Relaxed structures from a DFT study of interstitial C near the interface of SiO2 on Si(001) (model 2)

They can include metastable forms and reference structures, such as a clean host or a free molecule. Learned potentials proposed many of the starting structures, and made any amorphous part.

A periodic cell (CH6O84Si167), relaxed in r2SCAN:
258
Lattice="12.1738 0 0 0 12.1738 0 0.0833 -0.0539 29.9199" pbc="T T T"
H 12.14 8.187 0.057
Si 9.081 6.949 0.198
Si 7.03 10.744 0.538
Si 4.127 5.254 0.67
O 7.865 7.924 0.671
Si 0.948 0.403 0.816
O 8.63 5.565 0.909
H 3.542 1.236 1.119
Si 10.074 3.005 1.091
O 3.893 6.806 1.065
Si 11.178 7.757 1.087
Si 4.928 1.762 1.22
Si 0.036 4.096 1.223
O 2.059 11.422 1.151
Si 10.92 11.639 1.258
Si 7.329 8.842 1.942
O 3.003 9.103 1.892
Si 6.158 0.052 2.215
Si 8.75 4.595 2.226
Si 1.148 2.333 2.296
Si 4.752 3.761 2.37
Si 3.559 7.654 2.421
Si 9.935 1.147 2.483
Si 12.071 6.072 2.462
Si 11.01 9.653 2.469
Si 2.528 10.566 2.464
Si 6.754 4.282 3.531
Si 5.603 8.008 3.517
Si 7.942 0.662 3.637
Si 9.046 9.193 3.623
Si 4.367 11.501 3.624
Si 2.971 3.008 3.681
Si 1.812 6.681 3.707
Si 10.287 5.466 3.818
Si 0.651 10.223 3.837
Si 11.662 1.812 3.875
Si 6.147 6.132 4.9
Si 3.691 1.17 4.982
Si 7.324 2.485 4.985
Si 9.657 7.356 5.048
Si 4.954 9.721 5.03
Si 8.505 10.997 5.024
Si 2.408 4.843 5.053
Si 0.062 12.109 5.137
Si 10.987 3.66 5.153
Si 1.242 8.432 5.18
Si 5.504 1.843 6.349
Si 4.308 5.488 6.311
Si 1.909 0.568 6.427
Si 9.127 3.04 6.421
Si 7.875 6.709 6.408
Si 11.518 7.893 6.442
Si 3.121 9.099 6.425
Si 6.72 10.367 6.418
Si 10.347 11.545 6.413
Si 0.631 4.275 6.484
Si 6.112 0.03 7.742
Si 4.902 3.672 7.719
Si 9.752 1.206 7.765
Si 1.266 2.408 7.775
Si 8.519 4.876 7.764
Si 12.159 6.089 7.821
Si 3.707 7.273 7.764
Si 7.299 8.532 7.778
Si 10.953 9.735 7.793
Si 2.495 10.93 7.794
Si 7.933 0.608 9.118
Si 11.597 1.791 9.122
Si 3.086 3.054 9.115
Si 6.709 4.261 9.13
Si 1.85 6.716 9.126
Si 9.125 9.121 9.137
Si 0.628 10.348 9.139
Si 4.313 11.592 9.129
Si 10.336 5.457 9.157
Si 5.498 7.912 9.159
Si 12.195 -0.013 10.534
Si 3.682 1.229 10.498
Si 7.303 2.414 10.481
Si 10.962 3.603 10.479
Si 2.463 4.881 10.469
Si 6.144 6.091 10.516
Si 9.743 7.306 10.495
Si 1.237 8.533 10.509
Si 4.903 9.774 10.488
Si 8.541 10.963 10.483
Si 9.134 2.97 11.834
Si 0.623 4.254 11.802
Si 4.295 5.486 11.834
Si 3.068 9.203 11.839
Si 6.728 10.383 11.846
Si 1.869 0.613 11.882
Si 5.492 1.824 11.881
Si 7.97 6.705 11.905
Si 11.557 7.918 11.857
Si 10.349 11.529 11.888
Si 3.742 7.374 13.121
Si 9.668 1.149 13.249
Si 1.243 2.466 13.19
Si 4.9 3.671 13.225
Si 8.601 4.806 13.182
Si 12.164 6.066 13.155
Si 7.411 8.617 13.217
Si 10.977 9.716 13.287
Si 2.435 10.965 13.302
Si 6.041 12.148 13.255
Si 1.854 6.79 14.346
Si 11.561 1.805 14.468
Si 6.767 4.293 14.547
Si 5.576 8.002 14.496
Si 3.056 3.087 14.581
Si 10.409 5.361 14.59
Si 7.805 0.564 14.666
Si 9.183 9.168 14.725
Si 0.596 10.349 14.681
Si 4.26 11.51 14.701
Si 2.705 5.136 15.695
Si 6.491 6.271 15.794
Si 9.546 7.113 15.892
Si 1.243 8.429 15.907
Si 12.051 0.066 15.955
Si 3.584 1.223 15.954
Si 7.225 2.483 15.958
Si 11.01 3.491 15.97
Si 4.893 9.628 16.083
Si 8.459 10.984 16.171
O 7.994 6.686 16.441
Si 4.419 6.189 16.948
Si 9.222 2.583 17.201
C 0.163 3.537 17.219
Si 11.641 7.457 17.155
Si 3.273 8.297 17.247
Si 10.046 0.25 17.282
Si 1.758 0.546 17.287
Si 5.326 2.023 17.286
Si 1.244 4.928 17.507
Si 6.722 10.01 17.567
O 0.339 6.249 17.86
H 2.105 11.523 18.093
O 4.638 3.22 18.162
O 5.96 0.959 18.339
Si 0.754 2.344 18.307
O 11.29 8.456 18.384
Si 4 4.65 18.604
O 9.046 3.367 18.661
O 2.348 4.554 18.728
O 3.023 8.549 18.861
Si 5.982 11.678 19.043
O 8.831 7.822 19.311
Si 7.272 8.373 19.329
O 9.705 10.216 19.404
O 6.25 7.098 19.495
Si 10.188 8.694 19.523
Si 10.401 11.673 19.475
O 4.481 11.42 19.616
O 0.631 2.602 19.892
O 11.983 11.664 19.904
O 4.677 5 20.039
Si 8.898 3.228 20.266
O 7.024 11.749 20.289
Si 2.928 8.36 20.471
O 7.856 2.039 20.589
Si 5.321 6.363 20.631
H 7.106 9.168 20.568
O 9.609 0.184 20.714
O 2.256 0.048 20.811
O 10.358 2.91 20.889
O 1.432 7.914 20.894
O 10.944 8.537 20.927
O 8.274 4.525 21.02
O 4.077 7.339 21.005
Si 3.601 11.309 20.965
Si 8.064 0.517 21.082
O 3.194 9.772 21.19
Si 0.693 12.055 21.224
Si 11.902 2.645 21.251
O 11.773 6.282 21.744
Si 12.192 7.838 21.678
O 12.221 1.202 21.909
O 6.24 5.929 21.901
O 4.511 11.759 22.212
O 0.178 3.777 22.288
Si 7.317 4.78 22.318
O 0.654 10.87 22.29
H 7.863 0.36 22.524
O 6.59 3.394 22.772
Si 12.028 5.222 22.92
O 0.072 8.541 23.152
O 8.201 5.247 23.603
Si 12.208 10.113 23.559
O 1.142 5.743 23.721
Si 4.569 0.007 23.766
O 4.939 1.574 23.781
O 10.708 10.688 23.789
O 10.792 5.248 23.944
Si 6.103 2.626 24.116
O 3.114 11.885 24.412
Si 9.407 4.779 24.59
O 5.692 11.381 24.593
O 9.508 3.161 24.691
O 8.195 10.632 24.759
O 7.309 1.82 24.857
O 6.312 8.872 24.944
O 0.964 10.396 24.863
O 3.226 5.192 25.033
O 5.587 6.352 24.953
Si 9.72 11.074 25.015
O 5.491 3.739 25.103
O 9.666 0.521 25.201
Si 1.641 5.381 25.198
Si 6.712 10.387 25.332
Si 8.829 1.895 25.43
Si 4.738 5.092 25.51
Si 2.373 10.93 25.479
O 0.962 3.959 25.627
Si 6.049 7.594 25.878
O 3.328 9.684 25.874
O 9.228 5.446 26.061
O 1.268 6.611 26.189
O 10.291 10.171 26.228
O 2.913 2.419 26.553
O 7.395 7.233 26.695
O 0.449 1.54 26.827
Si 1.382 2.889 26.777
O 4.877 7.904 26.949
O 2.123 11.713 26.867
O 8.805 2.219 27.012
O 6.656 10.544 26.963
O 4.735 5.164 27.126
H 3.631 2.641 27.155
Si 8.294 6.017 27.258
Si 3.738 8.987 27.287
O 12.014 8.493 27.492
Si 1.089 7.422 27.583
Si 11.117 9.861 27.572
Si 0.897 0.209 27.671
O 7.317 4.808 27.747
O 2.427 8.284 27.921
O 11.989 11.199 27.858
O 5.439 2.918 28.078
O 1.174 3.673 28.16
Si 5.784 4.509 28.152
O 5.504 0.295 28.266
O 4.411 10.056 28.316
Si 5.829 10.867 28.35
O 9.291 0.142 28.495
Si 8.892 1.713 28.529
O 9.159 6.594 28.507
O 0.92 6.267 28.725
O 9.996 9.771 28.765
Si 5.872 1.675 29.039
O 1.289 0.718 29.161
O 7.468 1.82 29.28
Si 1.325 4.783 29.303
O 9.891 2.639 29.4
O 5.512 5.125 29.613
Si 9.395 11.086 29.587
O 2.896 4.737 29.757

A periodic cell (CH6O84Si167, charge -1, net moment 1 μB), relaxed in r2SCAN:
258
Lattice="12.1738 0 0 0 12.1738 0 0.0833 -0.0539 29.9199" pbc="T T T"
H 12.14 8.187 0.053
Si 9.084 6.947 0.195
Si 7.037 10.744 0.537
Si 4.129 5.251 0.671
O 7.867 7.924 0.664
Si 0.951 0.404 0.818
O 8.632 5.565 0.906
H 3.544 1.234 1.114
Si 10.075 3.004 1.087
O 3.895 6.804 1.06
Si 11.181 7.756 1.086
O 2.062 11.421 1.146
Si 4.93 1.761 1.22
Si 0.039 4.094 1.222
Si 10.924 11.639 1.258
Si 7.334 8.84 1.94
O 3.006 9.102 1.884
Si 6.161 0.051 2.213
Si 8.753 4.594 2.224
Si 1.151 2.333 2.297
Si 4.755 3.759 2.37
Si 3.562 7.654 2.417
Si 9.938 1.147 2.48
Si 12.074 6.071 2.459
Si 11.012 9.653 2.467
Si 2.531 10.564 2.46
Si 6.758 4.28 3.529
Si 5.606 8.007 3.512
Si 7.946 0.661 3.634
Si 9.049 9.191 3.621
Si 4.369 11.498 3.621
Si 2.974 3.007 3.681
Si 1.815 6.68 3.704
Si 10.291 5.465 3.815
Si 0.655 10.222 3.834
Si 11.664 1.811 3.874
Si 6.151 6.131 4.896
Si 3.694 1.168 4.979
Si 7.327 2.483 4.982
Si 9.661 7.354 5.046
Si 4.957 9.72 5.027
Si 8.509 10.995 5.022
Si 2.412 4.843 5.051
Si 0.066 12.108 5.135
Si 10.991 3.66 5.152
Si 1.246 8.432 5.177
Si 5.507 1.84 6.346
Si 4.312 5.488 6.309
Si 1.913 0.567 6.426
Si 9.13 3.038 6.418
Si 7.878 6.706 6.404
Si 11.523 7.892 6.44
Si 3.125 9.099 6.421
Si 6.724 10.366 6.416
Si 10.351 11.544 6.411
Si 0.636 4.274 6.483
Si 6.115 0.029 7.74
Si 4.904 3.67 7.715
Si 9.756 1.205 7.763
Si 1.27 2.407 7.775
Si 8.521 4.874 7.761
Si 12.164 6.089 7.82
Si 3.712 7.274 7.761
Si 7.304 8.53 7.773
Si 10.958 9.734 7.792
Si 2.5 10.929 7.793
Si 7.937 0.606 9.115
Si 11.602 1.789 9.121
Si 3.091 3.052 9.114
Si 6.709 4.259 9.125
Si 1.856 6.716 9.124
Si 9.129 9.119 9.133
Si 0.632 10.349 9.137
Si 4.317 11.592 9.129
Si 10.339 5.454 9.152
Si 5.504 7.912 9.154
Si 12.201 -0.013 10.535
Si 3.687 1.229 10.501
Si 7.304 2.412 10.477
Si 10.965 3.603 10.478
Si 2.469 4.881 10.467
Si 6.143 6.089 10.509
Si 9.746 7.301 10.489
Si 1.244 8.535 10.506
Si 4.912 9.773 10.486
Si 8.545 10.961 10.478
Si 9.135 2.968 11.828
Si 0.629 4.252 11.799
Si 4.3 5.483 11.835
Si 11.561 7.914 11.848
Si 3.077 9.203 11.835
Si 6.735 10.388 11.847
Si 1.873 0.615 11.886
Si 5.5 1.822 11.883
Si 7.968 6.704 11.896
Si 10.351 11.528 11.884
Si 12.17 6.066 13.149
Si 3.744 7.371 13.121
Si 9.669 1.148 13.242
Si 1.243 2.468 13.193
Si 4.904 3.667 13.228
Si 8.596 4.807 13.171
Si 7.42 8.617 13.21
Si 6.051 -0.025 13.265
Si 10.979 9.709 13.273
Si 2.448 10.962 13.297
Si 1.862 6.777 14.352
Si 11.552 1.815 14.462
Si 6.772 4.291 14.549
Si 5.582 8.003 14.486
Si 3.062 3.08 14.585
Si 10.404 5.367 14.569
Si 7.82 0.564 14.677
Si 9.185 9.178 14.717
Si 0.6 10.347 14.656
Si 4.264 11.525 14.709
Si 2.716 5.124 15.704
Si 6.5 6.276 15.787
Si 12.085 0.064 15.922
Si 9.558 7.12 15.876
Si 1.247 8.431 15.895
Si 3.562 1.224 15.976
Si 7.235 2.486 15.972
Si 11.002 3.517 15.964
Si 4.902 9.633 16.073
Si 8.51 10.998 16.184
O 8.007 6.692 16.426
Si 4.434 6.192 16.939
Si 9.235 2.583 17.213
C 0.161 3.548 17.183
Si 11.656 7.443 17.15
Si 3.28 8.297 17.227
Si 10.135 0.312 17.309
Si 1.72 0.598 17.311
Si 5.318 2.034 17.28
Si 1.258 4.894 17.524
Si 6.738 10.024 17.545
O 0.356 6.24 17.843
H 2.063 11.511 18.032
O 4.649 3.239 18.159
O 5.953 0.971 18.34
Si 0.35 2.192 18.29
O 11.296 8.439 18.383
Si 4.005 4.666 18.604
O 9.067 3.358 18.685
O 2.366 4.623 18.749
O 3.026 8.552 18.843
Si 5.988 11.685 19.025
O 8.831 7.835 19.308
Si 7.275 8.397 19.318
O 9.712 10.227 19.388
O 6.253 7.123 19.503
Si 10.19 8.706 19.51
Si 10.429 11.681 19.467
O 4.492 11.418 19.612
O 0.527 2.684 19.857
O 4.702 5.01 20.037
O 11.99 11.589 19.962
Si 8.88 3.233 20.285
O 7.03 11.75 20.274
Si 2.923 8.368 20.449
O 7.834 2.045 20.606
Si 5.321 6.381 20.626
H 7.114 9.192 20.559
O 9.618 0.205 20.691
O 2.267 0.066 20.811
O 1.426 7.925 20.877
O 10.938 8.551 20.924
O 10.305 2.94 20.994
O 8.227 4.539 21.003
O 4.068 7.349 20.997
Si 3.601 11.314 20.95
Si 8.072 0.517 21.065
Si 11.877 2.669 21.242
O 3.183 9.78 21.174
Si 0.707 12.07 21.236
O 11.771 6.299 21.749
Si 12.19 7.854 21.663
O 12.223 1.223 21.893
O 6.224 5.958 21.917
O 4.508 11.749 22.213
O 0.179 3.785 22.299
Si 7.294 4.796 22.312
O 0.711 10.927 22.355
H 7.88 0.338 22.508
O 6.562 3.414 22.776
Si 12.026 5.23 22.915
O 0.086 8.563 23.137
O 8.194 5.245 23.597
Si 12.227 10.127 23.569
O 1.135 5.756 23.727
Si 4.567 0.002 23.76
O 4.934 1.569 23.785
O 10.72 10.694 23.796
O 10.789 5.261 23.944
Si 6.093 2.629 24.112
O 3.117 11.879 24.422
Si 9.405 4.782 24.579
O 5.695 11.38 24.592
O 9.511 3.165 24.693
O 7.307 1.828 24.849
O 8.199 10.624 24.76
O 6.309 8.869 24.947
O 0.963 10.38 24.899
O 3.225 5.197 25.034
O 5.59 6.346 24.963
Si 9.723 11.075 25.012
O 5.481 3.731 25.116
O 9.659 0.522 25.201
Si 1.639 5.386 25.196
Si 6.713 10.386 25.329
Si 8.826 1.899 25.423
Si 4.734 5.089 25.513
Si 2.377 10.926 25.489
O 0.963 3.963 25.629
Si 6.05 7.593 25.882
O 3.338 9.684 25.885
O 9.223 5.447 26.054
O 1.273 6.613 26.195
O 10.291 10.176 26.231
O 2.915 2.421 26.555
O 7.398 7.238 26.699
O 0.455 1.539 26.825
Si 1.385 2.891 26.776
O 2.135 11.714 26.878
O 8.799 2.218 27.007
O 4.88 7.9 26.957
O 6.657 10.543 26.961
O 4.727 5.162 27.131
H 3.636 2.648 27.152
Si 8.296 6.016 27.254
Si 3.744 8.985 27.296
O 12.018 8.495 27.495
Si 1.093 7.423 27.587
Si 11.121 9.864 27.571
Si 0.904 0.21 27.672
O 7.314 4.81 27.743
O 2.43 8.285 27.929
O 11.995 11.201 27.859
O 5.441 2.916 28.078
O 1.174 3.673 28.159
Si 5.783 4.508 28.152
O 5.507 0.293 28.265
O 4.419 10.051 28.326
Si 5.836 10.866 28.351
O 9.295 0.144 28.493
Si 8.893 1.714 28.524
O 9.163 6.589 28.504
O 0.923 6.267 28.728
O 10.002 9.773 28.766
Si 5.875 1.673 29.039
O 1.29 0.723 29.163
O 7.47 1.818 29.279
Si 1.328 4.781 29.304
O 9.892 2.642 29.394
O 5.515 5.123 29.613
Si 9.4 11.088 29.587
O 2.9 4.734 29.754

A periodic cell (CH6O84Si167, charge +1, net moment 1 μB), relaxed in HSE06:
258
Lattice="12.1738 0 0 0 12.1738 0 0.0833 -0.0539 29.9199" pbc="T T T"
H 12.101 8.174 0.076
Si 9.04 6.941 0.218
Si 7.026 10.746 0.556
Si 4.098 5.255 0.686
O 7.832 7.922 0.692
Si 0.927 0.408 0.842
O 8.597 5.568 0.946
Si 10.045 3.01 1.12
O 3.886 6.804 1.091
Si 11.138 7.752 1.104
H 3.522 1.231 1.177
Si 4.911 1.757 1.246
Si 0.002 4.098 1.248
O 2.04 11.433 1.175
Si 10.907 11.642 1.288
O 2.983 9.105 1.91
Si 7.307 8.845 1.958
Si 6.149 0.051 2.229
Si 1.123 2.34 2.312
Si 8.727 4.598 2.256
Si 4.737 3.763 2.382
Si 3.538 7.658 2.434
Si 9.916 1.149 2.504
Si 12.038 6.075 2.481
Si 10.985 9.65 2.484
Si 2.51 10.567 2.475
Si 6.731 4.283 3.55
Si 5.582 8.014 3.526
Si 9.022 9.197 3.635
Si 4.352 11.502 3.627
Si 7.924 0.667 3.651
Si 2.951 3.011 3.684
Si 1.784 6.684 3.712
Si 10.263 5.471 3.838
Si 0.629 10.223 3.841
Si 11.64 1.82 3.888
Si 6.125 6.138 4.907
Si 3.672 1.171 4.978
Si 7.303 2.489 4.996
Si 4.931 9.724 5.032
Si 8.483 11.003 5.029
Si 2.385 4.845 5.051
Si 9.63 7.364 5.056
Si 0.039 12.111 5.133
Si 10.965 3.665 5.164
Si 1.216 8.434 5.181
Si 5.481 1.844 6.347
Si 4.283 5.491 6.307
Si 1.886 0.572 6.415
Si 9.105 3.046 6.428
Si 7.851 6.718 6.414
Si 11.492 7.9 6.44
Si 3.094 9.104 6.413
Si 6.696 10.37 6.413
Si 10.327 11.55 6.407
Si 0.611 4.281 6.484
Si 6.087 0.029 7.731
Si 4.875 3.672 7.71
Si 3.677 7.279 7.746
Si 9.737 1.209 7.759
Si 1.245 2.409 7.763
Si 8.494 4.885 7.765
Si 12.133 6.097 7.814
Si 7.277 8.546 7.775
Si 10.928 9.743 7.785
Si 2.465 10.933 7.775
Si 7.916 0.593 9.094
Si 11.583 1.796 9.113
Si 3.061 3.054 9.103
Si 6.679 4.261 9.118
Si 1.823 6.729 9.109
Si 5.464 7.926 9.13
Si 9.104 9.137 9.132
Si 0.601 10.358 9.12
Si 4.277 11.599 9.103
Si 10.313 5.47 9.152
Si 7.279 2.393 10.44
Si 2.436 4.891 10.438
Si 12.179 -0.009 10.522
Si 3.648 1.224 10.483
Si 10.943 3.612 10.461
Si 6.101 6.107 10.477
Si 9.72 7.324 10.484
Si 1.205 8.546 10.487
Si 4.869 9.786 10.454
Si 8.534 10.975 10.488
Si 5.477 1.799 11.837
Si 9.109 2.94 11.783
Si 0.605 4.278 11.778
Si 4.258 5.506 11.8
Si 11.532 7.95 11.847
Si 3.031 9.234 11.802
Si 6.691 10.391 11.805
Si 1.842 0.607 11.882
Si 7.922 6.715 11.854
Si 10.353 11.545 11.897
Si 4.895 3.666 13.135
Si 8.523 4.779 13.072
Si 12.113 6.081 13.127
Si 3.68 7.404 13.075
Si 1.217 2.486 13.155
Si 7.353 8.621 13.163
Si 6.027 12.139 13.234
Si 9.673 1.173 13.256
Si 10.97 9.737 13.307
Si 2.42 10.958 13.312
Si 1.787 6.859 14.329
Si 5.511 8.003 14.443
Si 11.573 1.849 14.492
Si 3.082 3.057 14.48
Si 6.734 4.253 14.482
Si 10.305 5.331 14.457
Si 7.803 0.543 14.634
Si 9.114 9.192 14.656
Si 0.593 10.39 14.738
Si 4.263 11.491 14.698
Si 2.794 5.156 15.497
Si 6.398 6.234 15.686
Si 9.362 7.073 15.677
Si 3.627 1.248 15.899
Si 7.257 2.464 15.904
Si 12.115 0.152 15.995
Si 10.924 3.571 15.969
Si 1.299 8.477 15.996
Si 4.933 9.604 16.089
Si 8.465 10.975 16.14
O 7.881 6.675 16.319
Si 4.379 6.17 16.89
O 10.5 7.096 16.852
Si 10.072 0.228 17.225
Si 5.396 1.969 17.242
Si 9.219 2.515 17.201
C 0.122 3.823 17.152
Si 1.245 5.215 17.207
Si 1.792 0.866 17.298
Si 3.318 8.299 17.282
Si 12.029 7.239 17.374
Si 6.78 9.954 17.564
O 4.744 3.169 18.157
O 6.002 0.879 18.28
Si 1.147 2.896 18.34
H 2.183 11.982 18.255
O 2.318 4.272 18.459
Si 4.038 4.57 18.502
O 8.987 3.227 18.672
O 10.506 9.932 18.816
O 11.709 7.599 18.918
O 3.022 8.487 18.893
Si 5.988 11.612 19.018
Si 10.626 11.483 19.289
O 8.989 7.891 19.39
Si 7.398 8.333 19.356
O 6.367 7.046 19.481
Si 10.494 8.492 19.544
O 4.49 11.403 19.601
O 12.129 11.792 19.841
O 0.667 2.853 19.864
O 4.582 5.048 19.942
Si 8.93 3.05 20.28
O 6.995 11.615 20.278
Si 2.983 8.351 20.519
O 9.614 11.769 20.519
O 8.072 1.747 20.649
Si 5.366 6.337 20.578
H 7.169 9.119 20.585
O 10.421 2.815 20.827
O 2.348 0.071 20.857
Si 8.199 0.189 21.04
O 8.256 4.325 21.007
O 4.182 7.36 20.993
O 1.517 7.896 21.018
O 11.031 8.713 21.044
Si 3.667 11.307 20.987
Si 11.966 2.73 21.222
O 3.241 9.777 21.195
Si 0.773 12.121 21.213
O 6.249 5.8 21.82
O 11.738 6.397 21.826
Si 0.08 7.923 21.779
O 0.192 1.308 21.856
O 4.585 11.728 22.233
O 0.118 3.876 22.279
Si 7.312 4.662 22.292
O 0.625 10.954 22.286
H 8.095 -0.019 22.482
O 6.564 3.301 22.749
Si 11.983 5.295 22.966
O 0.162 8.63 23.237
O 8.182 5.17 23.562
Si 12.219 10.211 23.586
Si 4.6 -0.021 23.79
O 4.928 1.548 23.816
O 1.104 5.78 23.768
O 10.703 10.732 23.808
O 10.745 5.282 23.977
Si 6.089 2.601 24.131
O 3.145 11.863 24.422
Si 9.369 4.77 24.605
O 5.722 11.371 24.625
O 9.508 3.16 24.73
O 8.207 10.605 24.808
O 7.306 1.826 24.877
O 0.948 10.527 24.89
O 3.207 5.193 25.023
O 5.562 6.355 24.957
O 6.307 8.863 24.976
Si 9.722 11.08 25.048
O 5.482 3.751 25.069
O 9.646 0.523 25.231
Si 1.629 5.394 25.23
Si 6.723 10.369 25.374
Si 8.819 1.897 25.464
Si 4.717 5.088 25.501
Si 2.374 10.976 25.519
O 0.939 3.978 25.652
Si 6.012 7.587 25.899
O 3.27 9.697 25.927
O 9.149 5.453 26.057
O 1.279 6.614 26.234
O 10.316 10.184 26.247
O 2.889 2.468 26.556
O 7.337 7.221 26.743
Si 1.358 2.909 26.801
O 0.43 1.559 26.863
O 4.823 7.896 26.944
O 2.143 11.781 26.895
O 8.786 2.217 27.041
O 6.65 10.533 27
O 4.718 5.142 27.114
H 3.592 2.605 27.197
Si 8.244 6.006 27.284
Si 3.708 8.985 27.321
O 12.011 8.5 27.52
Si 1.078 7.425 27.622
Si 11.128 9.873 27.597
Si 0.895 0.232 27.699
O 7.282 4.789 27.771
O 12.014 11.2 27.879
O 2.411 8.283 27.976
O 5.4 2.901 28.1
O 1.152 3.687 28.184
Si 5.747 4.491 28.158
O 5.476 0.278 28.296
O 4.411 10.034 28.347
Si 5.818 10.856 28.379
O 9.287 0.157 28.535
O 9.116 6.574 28.531
Si 8.867 1.718 28.559
O 0.888 6.273 28.76
O 10.004 9.792 28.783
Si 5.842 1.661 29.057
O 1.266 0.735 29.195
O 7.435 1.804 29.294
Si 1.29 4.79 29.331
O 9.845 2.655 29.436
O 5.462 5.117 29.61
Si 9.393 11.093 29.61
O 2.85 4.745 29.809
